First-principles data

Compound & Space group & Method & Result \\
\hline
AgCa$_5$ & Pnma & r2SCAN meta-GGA & states at the Fermi level per eV per atom of its element (Ca 3d) 0.73; states at the Fermi level per eV per atom of its element (Ag 4d) 0.023 \\
Pu2Pt4GaSi3 & P-4m2 & r2SCAN meta-GGA & states at the Fermi level per eV per atom of its element (Pu 6d) 0.56; states at the Fermi level per eV per atom of its element (Pu 5f) 1.36; states at the Fermi level per eV per atom of its element (Pt 5d) 0.33; states at the Fermi level per eV per atom of its element (Ga 4s) 0.033; states at the Fermi level per eV per atom of its element (Ga 4p) 0.42; states at the Fermi level per eV per atom of its element (Si 3p) 0.33 \\
La4SiAs2Se & P2/m & r2SCAN+rVV10 & states at the Fermi level per eV per atom of its element (La 5d) 0.12; states at the Fermi level per eV per atom of its element (La 4f) 0.023; states at the Fermi level per eV per atom of its element (Si 3p) 0.29; states at the Fermi level per eV per atom of its element (As 4s) 0.001; states at the Fermi level per eV per atom of its element (As 4p) 0.066; states at the Fermi level per eV per atom of its element (Se 4p) 0.010 \\
PtMg$_8$Si$_2$ & C2/m & r2SCAN meta-GGA & states at the Fermi level per eV per atom of its element (Pt 5d) 0.12; states at the Fermi level per eV per atom of its element (Si 3p) 0.17 \\
La3CoBi & Pnma & r2SCAN+rVV10 & states at the Fermi level per eV per atom of its element (La 5d) 0.62; states at the Fermi level per eV per atom of its element (La 4f) 0.060; states at the Fermi level per eV per atom of its element (Co 3d) 0.16; states at the Fermi level per eV per atom of its element (Bi 6s) 0.008; states at the Fermi level per eV per atom of its element (Bi 6p) 0.11 \\
ZrTaRu2 & Fm-3m & r2SCAN meta-GGA & states at the Fermi level per eV per atom of its element (Zr 4d) 0.46; states at the Fermi level per eV per atom of its element (Ta 5d) 0.73; states at the Fermi level per eV per atom of its element (Ru 4d) 0.78 \\
DyPtP & P-6m2 & r2SCAN meta-GGA & states at the Fermi level per eV per atom of its element (Dy 5d) 0.54; states at the Fermi level per eV per atom of its element (Pt 5d) 0.17; states at the Fermi level per eV per atom of its element (P 3p) 0.19 \\
Ag$_2$EuSrS$_2$F$_2$ & P4mm & r2SCAN meta-GGA & states at the Fermi level per eV per atom of its element (Ag 4d) 0.001; states at the Fermi level per eV per atom of its element (Sr 4d) 0.002; states at the Fermi level per eV per atom of its element (Eu 5d) 0.014; states at the Fermi level per eV per atom of its element (Eu 4f) 2.13; states at the Fermi level per eV per atom of its element (S 3p) 0.017; states at the Fermi level per eV per atom of its element (F 2p) 0.005 \\
Be$_2$Ru & P6$_3$/mmc & r2SCAN meta-GGA & states at the Fermi level per eV per atom of its element (Ru 4d) 1.50 \\
Pd5AuP & P4/mmm & r2SCAN meta-GGA & states at the Fermi level per eV per atom of its element (Pd 4d) 0.32; states at the Fermi level per eV per atom of its element (Au 5d) 0.28; states at the Fermi level per eV per atom of its element (P 3p) 0.42 \\
Al$_2$Ag$_9$Sr$_3$ & Immm & r2SCAN meta-GGA & states at the Fermi level per eV per atom of its element (Sr 4d) 0.50; states at the Fermi level per eV per atom of its element (Ag 4d) 0.043; states at the Fermi level per eV per atom of its element (Al 3p) 0.85 \\
Ba2Zn3Ga & Fmmm & r2SCAN meta-GGA & states at the Fermi level per eV per atom of its element (Ba 5d) 1.23; states at the Fermi level per eV per atom of its element (Zn 3d) 0.011; states at the Fermi level per eV per atom of its element (Ga 4s) 0.037; states at the Fermi level per eV per atom of its element (Ga 4p) 1.40 \\
AlIn$_5$Mg$_6$ & Immm & r2SCAN meta-GGA & states at the Fermi level per eV per atom of its element (In 5s) 0.090; states at the Fermi level per eV per atom of its element (In 5p) 0.42; states at the Fermi level per eV per atom of its element (Al 3p) 0.42 \\
Sn$_4$Cu$_2$TiHf & P4mm & r2SCAN meta-GGA & states at the Fermi level per eV per atom of its element (Hf 5d) 0.98; states at the Fermi level per eV per atom of its element (Ti 3d) 1.70; states at the Fermi level per eV per atom of its element (Cu 3d) 0.12; states at the Fermi level per eV per atom of its element (Sn 5s) 0.036; states at the Fermi level per eV per atom of its element (Sn 5p) 0.27 \\
PbRhCeH$_2$ & P6$_3$/mmc & r2SCAN meta-GGA & states at the Fermi level per eV per atom of its element (Ce 5d) 0.78; states at the Fermi level per eV per atom of its element (Ce 4f) 0.70; states at the Fermi level per eV per atom of its element (Rh 4d) 0.76; states at the Fermi level per eV per atom of its element (Pb 6s) 0.011; states at the Fermi level per eV per atom of its element (Pb 6p) 0.88; states at the Fermi level per eV per atom of its element (H 1s) 0.027 \\
Al$_2$IrY & Cmcm & r2SCAN meta-GGA & states at the Fermi level per eV per atom of its element (Y 4d) 0.81; states at the Fermi level per eV per atom of its element (Ir 5d) 0.39; states at the Fermi level per eV per atom of its element (Al 3p) 0.46 \\
Li$_2$Si & R$\bar{3}$m & r2SCAN meta-GGA & states at the Fermi level per eV per atom of its element (Si 3p) 0.42 \\
Au$_2$Lu & I4/mmm & r2SCAN meta-GGA & states at the Fermi level per eV per atom of its element (Lu 5d) 0.47; states at the Fermi level per eV per atom of its element (Lu 4f) 0.001; states at the Fermi level per eV per atom of its element (Au 5d) 0.030 \\
Cu$_2$LuNaP$_2$ & P$\bar{3}$m1 & r2SCAN meta-GGA & states at the Fermi level per eV per atom of its element (Lu 5d) 0.27; states at the Fermi level per eV per atom of its element (Lu 4f) 0.001; states at the Fermi level per eV per atom of its element (Cu 3d) 0.041; states at the Fermi level per eV per atom of its element (P 3p) 0.094 \\
AlIn$_2$Mg$_6$ & P$\bar{6}$2m & r2SCAN meta-GGA & states at the Fermi level per eV per atom of its element (In 5s) 0.088; states at the Fermi level per eV per atom of its element (In 5p) 0.44; states at the Fermi level per eV per atom of its element (Al 3p) 0.35 \\
Y8NiSn2 & C2/m & r2SCAN meta-GGA & states at the Fermi level per eV per atom of its element (Y 4d) 0.87; states at the Fermi level per eV per atom of its element (Ni 3d) 0.44; states at the Fermi level per eV per atom of its element (Sn 5s) 0.010; states at the Fermi level per eV per atom of its element (Sn 5p) 0.15 \\
Co$_2$TbB$_2$ & I4/mmm & r2SCAN meta-GGA & states at the Fermi level per eV per atom of its element (Tb 5d) 0.35; states at the Fermi level per eV per atom of its element (Co 3d) 0.35; states at the Fermi level per eV per atom of its element (B 2p) 0.14 \\
ZnTi$_4$Zr & P4/mmm & r2SCAN meta-GGA & states at the Fermi level per eV per atom of its element (Zr 4d) 1.34; states at the Fermi level per eV per atom of its element (Ti 3d) 1.03; states at the Fermi level per eV per atom of its element (Zn 3d) 0.017 \\
YLaSb & I4/mmm & r2SCAN+rVV10 & states at the Fermi level per eV per atom of its element (La 5d) 0.90; states at the Fermi level per eV per atom of its element (La 4f) 0.076; states at the Fermi level per eV per atom of its element (Y 4d) 0.91; states at the Fermi level per eV per atom of its element (Sb 5s) 0.008; states at the Fermi level per eV per atom of its element (Sb 5p) 0.082 \\